| formula | symmetry | expt. | theory | formation energy from the elements [eV/atom] |
|---|---|---|---|---|
| Ca₂Ga₂GeO₇ | No. 4 | - | DFT (r2SCAN) | -2.5 |
| TlAc₃O₆ | No. 36 | - | DFT (r2SCAN) | -2.9 |
| AgIn₂PS₂ | No. 119 | - | r2SCAN+rVV10 | -0.5 |
| Sr₂CaRh | No. 62 | - | r2SCAN+rVV10 | -0.2 |
| Sr₂Zr₇O₁₆ | No. 148 | - | DFT (r2SCAN) | -3.7 |
| Sc₅AsSe₅ | No. 12 | - | r2SCAN+rVV10 | -1.9 |
| L21 ScNi₂In | - | - | DFT (PBEsol) | -0.5 |
| Bi₂ScS₄Cl | No. 12 | - | r2SCAN+rVV10 | -1.2 |
| RbAgO₂ | No. 63 | - | DFT (r2SCAN) | -0.8 |
| potassium scandium double molybdate | No. 164 | - | r2SCAN+rVV10 | -2.6 |
| SrSc₂O₂ | No. 139 | - | r2SCAN+rVV10 | -2.5 |
| hexagonal Laves phase NbCr₂ | - | NbCr2 (Fd-3m): formation enthalpy = -5 kcal/mol (298 K) | DFT (r2SCAN) | 0.2 |
| erbium oxide hydroxide | No. 11 | - | r2SCAN+rVV10 | -3.0 |
| KAuTe | P63/mmc | - | r2SCAN+rVV10 | -0.7 |
| V3P | P42/n | - | DFT (r2SCAN) | -0.7 |
| K4Na2TeO6 | P21/c | - | r2SCAN+rVV10 | -1.7 |
| Cd₂Zn₂SeS₃ | No. 5 | - | r2SCAN+rVV10 | -0.8 |
| Ba₂Zn₂Sb₂O | No. 194 | - | DFT (r2SCAN) | -1.3 |
| InTa₂Se₄ | No. 187 | - | DFT (r2SCAN) | -0.8 |
| SmAuSb₂ | No. 129 | - | DFT (r2SCAN) | -0.8 |
| MnFe₂Ga₃ | No. 12 | - | DFT (r2SCAN) | -0.1 |
| Li6Si2O7 | P-421m | - | r2SCAN+rVV10 | -2.6 |
| NiNb₃S₆ | No. 182 | - | DFT (r2SCAN) | -1.2 |
| V₃B₄ | No. 71 | formation enthalpy = -486.6 kJ/mol (298 K) | DFT (r2SCAN) | -0.9 |
| HoBr₂F | No. 63 | - | r2SCAN+rVV10 | -2.9 |
| Ba10Ge7O3 | P-6m2 | - | r2SCAN+rVV10 | -1.3 |
| RhSbAs | No. 14 | - | DFT (r2SCAN) | -0.6 |
| Ag3SnAs7 | P21/m | - | DFT (r2SCAN) | 0.0 |
| HfV2O6 | C2/m | - | r2SCAN+U | -2.9 |
| Sc₂GeTe₄ | No. 10 | - | r2SCAN+rVV10 | -1.0 |
| YPdAu₂ | No. 59 | - | DFT (r2SCAN) | -0.8 |
| olivine-type CaMnGeO₄ | - | - | r2SCAN+U | -2.5 |